DFT results

intermetallic Ti2Mn2Al3Ga (I4mm, no. 107) was studied in PBEsol, where its energy of mixing from TiMnAl2 and TiMnGa2 in the P4/mmm structure equals -2.802 meV/atom, its Poisson's ratio (Hill average) equals 0.247, its longitudinal speed of sound in a polycrystal equals 6.734 km/s, its transverse speed of sound in a polycrystal equals 3.901 km/s and its elastic Debye temperature equals 533.3 K.